At the hybrid DFT (HSE06) level, CaBiRuO6 (P-31c) shows an electronic permittivity of 5.79, a refractive index of 2.41, a birefringence of 0.752, a reflectance below the gap of 0.170 and an electronic polarisability of 18.1 Å³ per formula unit.
At the r²SCAN+U and HSE06 level, Mo2Si4O23P4 (P-1) shows an electronic permittivity of 2.58, an ionic permittivity of 3.30, a refractive index of 1.61, a birefringence of 0.084, a reflectance below the gap of 0.054 and an electronic polarisability of 37.6 Å³ per formula unit.
At the DFT (r2SCAN) level, stillwellite-type strontium boroarsenate (remark: has imaginary modes) shows an electronic permittivity of 2.92, a refractive index of 1.71, a birefringence of 0.027, a reflectance below the gap of 0.068, an electronic polarisability of 9.29 Å³ per formula unit and a highest polar longitudinal frequency of 1161 cm-1.
According to hybrid DFT (HSE06), PtCuBa3O6 (C2/c) has an electronic permittivity of 4.48, a refractive index of 2.12, a birefringence of 0.175, a reflectance below the gap of 0.128 and an electronic polarisability of 22.1 Å³ per formula unit.
At the DFT (r2SCAN) level, NaMg2Se2O7H (Pnma) shows an electronic permittivity of 2.78, an ionic permittivity of 3.10, a refractive index of 1.67, a birefringence of 0.058, a reflectance below the gap of 0.063 and an electronic polarisability of 14.7 Å³ per formula unit.
At the DFT (r2SCAN) level, TeSeO4 (Cc) shows an electronic permittivity of 4.34, a refractive index of 2.08, a birefringence of 0.436, a reflectance below the gap of 0.123, an electronic polarisability of 11.9 Å³ per formula unit and a highest polar longitudinal frequency of 843 cm-1.
At the hybrid DFT (HSE06) level, zircon lutetium orthovanadate shows an electronic permittivity of 3.89, a refractive index of 1.97, a birefringence of 0.168, a reflectance below the gap of 0.107 and an electronic polarisability of 8.96 Å³ per formula unit.
According to DFT (r2SCAN), Cu2CaF8 (I422) has an electronic permittivity of 2.64, an ionic permittivity of 2.44, a refractive index of 1.62, a birefringence of 0.078, a reflectance below the gap of 0.057 and an electronic polarisability of 12.2 Å³ per formula unit.
At the hybrid DFT (HSE06) level, chromium tetrafluoride (CrF4) (C2/c) shows an electronic permittivity of 2.69, a refractive index of 1.64, a birefringence of 0.045, a reflectance below the gap of 0.059 and an electronic polarisability of 5.03 Å³ per formula unit.
At the r²SCAN and r²SCAN+rVV10 level, HoCsS2 (P63/mmc) shows an electronic permittivity of 4.68, an ionic permittivity of 6.61, a refractive index of 2.16, a birefringence of 0.118, a reflectance below the gap of 0.135 and an electronic polarisability of 14.8 Å³ per formula unit.
At the DFT (r2SCAN) level, K7Ta(SO4)6 (R-3) shows an electronic permittivity of 2.33, an ionic permittivity of 4.68, a refractive index of 1.53, a birefringence of 0.013, a reflectance below the gap of 0.044 and an electronic polarisability of 45.6 Å³ per formula unit.
According to hybrid DFT (HSE06), NaGaCl4 (P212121) has an electronic permittivity of 2.65, a refractive index of 1.63, a birefringence of 0.011, a reflectance below the gap of 0.057 and an electronic polarisability of 12.6 Å³ per formula unit.